PBEsol gives the (100) surface of Ir5Rh4 (I4/mmm) (16.1 Å film) a workfunction of 4.84 eV.